Q: What does DFT (PBEsol) give for the point defect V_Se⁰ (next to 1 Cd and 3 Hg) in orthorhombic MgCdHg6Se8 (Amm2, No. 38) (supercell of 32 atoms)?
A: The theoretical widest DOS gap near the Fermi level EF is 0.226 eV and the theoretical energy separation between the highest filled and lowest empty states is 0.226 eV.

Q: What does SCAN+rVV10 give for the point defect P_Al⁰ (site 2 of 2) in tetragonal InAl4P2As3 (I-4m2, No. 119) (supercell of 30 atoms)?
A: The theoretical widest DOS gap near the Fermi level EF is 0.612 eV and the theoretical energy separation between the highest filled and lowest empty states is 0.152 eV.